Simulation summary

RPBE//rev-vdW-DF2 run on reaction of HfBr4(g) with 3/2 SiH3Cl(g) to give HfSi(s), 1/2 SiHCl3(g) and 4 HBr(g) (remark: this method missed its lab check, putting depositions too far uphill) finished: ΔE_rxn (electronic) = 3.90 eV, reaction free energy ΔG(T = 200 °C, p_i = 1 bar for each gas) = 2.73 eV, reaction free energy ΔG(T = 300 °C, p_i = 1 bar for each gas) = 2.50 eV, reaction free energy ΔG(T = 400 °C, p_i = 1 bar for each gas) = 2.28 eV
optB88-vdW//rev-vdW-DF2 run on reaction Ni(Me-amd)2(g) + 4 HCOOH(g) → Ni(s) + 4 HCN(g) + 8 CO(g) + 11 H2(g), Me-amd: N,N'-dimethylacetamidinate (remark: this method missed its lab check, putting depositions too far uphill) finished: ΔE_rxn (electronic) = 15.61 eV, reaction free energy ΔG(T = 200 °C, p_i = 1 bar for each gas) = 0.85 eV, reaction free energy ΔG(T = 300 °C, p_i = 1 bar for each gas) = -1.61 eV, reaction free energy ΔG(T = 400 °C, p_i = 1 bar for each gas) = -4.09 eV
RPBE//rev-vdW-DF2 run on reaction 10 Ti(CH3)Cl3(g) + Si2Cl6(g) + 5 H2(g) → TiSi2(s) + 9 TiCl4(g) + 10 CH4(g) (remark: this method missed its lab check, putting depositions too far uphill) finished: ΔE_rxn (electronic) = -11.34 eV, reaction free energy ΔG(T = 200 °C, p_i = 1 bar for each gas) = -11.06 eV, reaction free energy ΔG(T = 300 °C, p_i = 1 bar for each gas) = -11.18 eV, reaction free energy ΔG(T = 400 °C, p_i = 1 bar for each gas) = -11.27 eV
optB88-vdW//rev-vdW-DF2 run on the reaction Ir(hfac)(CO)2(g) + 4 H2O(g) → Ir(s) + CF3CHO(g) + 2 CO2(g) + 3 CO(g) + 5/2 H2(g) + 3 HF(g), hfac: hexafluoroacetylacetonate (remark: this method missed its lab check, putting depositions too far uphill) finished: ΔE_rxn (electronic) = 2.71 eV, reaction free energy ΔG(T = 200 °C, p_i = 1 bar for each gas) = -2.56 eV, reaction free energy ΔG(T = 300 °C, p_i = 1 bar for each gas) = -3.49 eV, reaction free energy ΔG(T = 400 °C, p_i = 1 bar for each gas) = -4.42 eV
RPBE//rev-vdW-DF2 run on overall reaction Mo(CH2CHCHCH2)3(g) + 5 NH3(g) → Mo(s) + 5 HCN(g) + 7 CH4(g) (remark: this method missed its lab check, putting depositions too far uphill) finished: ΔE_rxn (electronic) = 0.12 eV, reaction free energy ΔG(T = 200 °C, p_i = 1 bar for each gas) = -5.10 eV, reaction free energy ΔG(T = 300 °C, p_i = 1 bar for each gas) = -6.05 eV, reaction free energy ΔG(T = 400 °C, p_i = 1 bar for each gas) = -6.98 eV
rev-vdW-DF2 run on reaction TiBr4(g) + 2 (CH3)3CNH2(g) → TiN(s) + CH3C(CH2)CH3(g) + CH3C(CH3)NH(g) + 4 HBr(g) + CH3(g) (remark: this method missed its lab check, putting depositions too far uphill) finished: ΔE_rxn (electronic) = 5.59 eV, reaction free energy ΔG(T = 200 °C, p_i = 1 bar for each gas) = 2.06 eV, reaction free energy ΔG(T = 300 °C, p_i = 1 bar for each gas) = 1.48 eV, reaction free energy ΔG(T = 400 °C, p_i = 1 bar for each gas) = 0.90 eV
r²SCAN+rVV10//rev-vdW-DF2 run on reaction WO2Cl2(g) + 1/2 CH3CH2OH(g) → W(s) + CO2(g) + 2 HCl(g) + 1/2 H2O(g) (remark: this method missed its lab check, putting depositions too far uphill) finished: ΔE_rxn (electronic) = 1.96 eV, reaction free energy ΔG(T = 200 °C, p_i = 1 bar for each gas) = 0.60 eV, reaction free energy ΔG(T = 300 °C, p_i = 1 bar for each gas) = 0.36 eV, reaction free energy ΔG(T = 400 °C, p_i = 1 bar for each gas) = 0.11 eV
RPBE//rev-vdW-DF2 run on reaction Co(CH2CHCH2)(CO)3(g) + 2 SiH3N(CH3)2(g) → CoSi2(s) + CH3CHCH2(g) + 2 CH3NCH2(g) + 3 CO(g) + 7/2 H2(g) (remark: this method missed its lab check, putting depositions too far uphill) finished: ΔE_rxn (electronic) = 2.69 eV, reaction free energy ΔG(T = 200 °C, p_i = 1 bar for each gas) = -1.92 eV, reaction free energy ΔG(T = 300 °C, p_i = 1 bar for each gas) = -2.77 eV, reaction free energy ΔG(T = 400 °C, p_i = 1 bar for each gas) = -3.61 eV